Simulation summary

r2SCAN meta-GGA run on Sc₄As₃Te (space group Cmmm, #65) finished: shear modulus G = 58 GPa, Young's modulus of elasticity = 142 GPa
r2SCAN meta-GGA run on Sc₂RaO₄ (space group Pnma, #62) finished: shear modulus G = 71 GPa, Young's modulus of elasticity = 181 GPa
r²SCAN+rVV10 run on SrPt (space group P63/mmc) finished: shear modulus G = 27 GPa, Young's modulus of elasticity = 71 GPa
r²SCAN+rVV10 run on Bi₂Mg (space group I4₁22, #98) finished: shear modulus G = 11 GPa, Young's modulus of elasticity = 29 GPa
r2SCAN meta-GGA run on AlFeN₂ (space group P4̄m2, #115) finished: shear modulus G = 95 GPa, Young's modulus of elasticity = 245 GPa
r2SCAN meta-GGA run on GaBe₂LiTe₄ (space group I4̄2m, #121) finished: shear modulus G = 26 GPa, Young's modulus of elasticity = 65 GPa
r²SCAN+rVV10 run on GaGe₂SbTe₆ (space group P1, #1) finished: shear modulus G = 14 GPa, Young's modulus of elasticity = 35 GPa
r2SCAN meta-GGA run on BeSiSb2 (space group Pmma) finished: shear modulus G = 45 GPa, Young's modulus of elasticity = 108 GPa
r2SCAN meta-GGA run on Al₂GeO₅ (space group Cmcm, #63) finished: shear modulus G = 108 GPa, Young's modulus of elasticity = 279 GPa
DFT-LDA run on MgPdF6 (space group R-3) finished: shear modulus G = 33 GPa, Young's modulus of elasticity = 79 GPa
r2SCAN meta-GGA run on NbP₂ (space group Cmc2₁, #36) finished: shear modulus G = 84 GPa, Young's modulus of elasticity = 212 GPa
r2SCAN meta-GGA run on GaCuS₂ (space group Pca2₁, #29) finished: shear modulus G = 39 GPa, Young's modulus of elasticity = 102 GPa
r2SCAN meta-GGA run on Ga₂Co (space group Fm3̄m, #225) finished: shear modulus G = 44 GPa, Young's modulus of elasticity = 119 GPa
r2SCAN meta-GGA run on TmBO₃ (space group C2/c, #15) finished: shear modulus G = 112 GPa, Young's modulus of elasticity = 281 GPa
r2SCAN meta-GGA run on BiSr₃N (space group Pm3̄m, #221) finished: shear modulus G = 40 GPa, Young's modulus of elasticity = 94 GPa
r²SCAN+rVV10 run on ThTe₂O₆ (space group Pbcn, #60) finished: shear modulus G = 41 GPa, Young's modulus of elasticity = 104 GPa
r²SCAN+rVV10 run on CuCa₂ (space group Pnma, #62) finished: shear modulus G = 12 GPa, Young's modulus of elasticity = 32 GPa
r²SCAN+rVV10 run on HgSe2 (space group P3121) finished: shear modulus G = 13 GPa, Young's modulus of elasticity = 34 GPa
r²SCAN+rVV10 run on HgTiO3 (space group R3c) finished: shear modulus G = 69 GPa, Young's modulus of elasticity = 182 GPa
r2SCAN meta-GGA run on Dy₈CP₆ (space group Fm3̄m, #225) finished: shear modulus G = 60 GPa, Young's modulus of elasticity = 146 GPa
r2SCAN meta-GGA run on BiRbO₃ (space group R3̄, #148) finished: shear modulus G = 25 GPa, Young's modulus of elasticity = 66 GPa
r2SCAN meta-GGA run on Bi2W2O9 (space group Pbcn) finished: shear modulus G = 52 GPa, Young's modulus of elasticity = 125 GPa
r2SCAN meta-GGA run on InHg₂NaTe₄ (space group I4̄, #82) finished: shear modulus G = 9 GPa, Young's modulus of elasticity = 24 GPa
r²SCAN+rVV10 run on rock-salt LaAs finished: shear modulus G = 45 GPa, Young's modulus of elasticity = 112 GPa
r2SCAN meta-GGA run on GaNi₈Co₇ (space group Cmmm, #65) finished: shear modulus G = 82 GPa, Young's modulus of elasticity = 217 GPa
r²SCAN+rVV10 run on CuBTe₂ (space group I4̄2d, #122) finished: shear modulus G = 47 GPa, Young's modulus of elasticity = 118 GPa
DFT (PBEsol) run on TlHf₃C₂ (space group P6₃/mmc, #194) finished: shear modulus G = 110 GPa, Young's modulus of elasticity = 268 GPa
r²SCAN+U run on V₁₂Ir₈Rh₃AlO₄₈ (space group C2/m, #12) finished: shear modulus G = 54 GPa, Young's modulus of elasticity = 140 GPa
r2SCAN meta-GGA run on Sc₃LuLi₄C₂O₄ (space group R3̄m, #166) finished: shear modulus G = 102 GPa, Young's modulus of elasticity = 244 GPa
r2SCAN meta-GGA run on Cu₂Mn₃As₃ (space group I4/mmm, #139) finished: shear modulus G = 35 GPa, Young's modulus of elasticity = 92 GPa
r2SCAN meta-GGA run on Os₂IrTe₆ (space group Pnma, #62) finished: shear modulus G = 64 GPa, Young's modulus of elasticity = 161 GPa
r2SCAN meta-GGA run on full-Heusler VFe₂Si finished: shear modulus G = 131 GPa, Young's modulus of elasticity = 325 GPa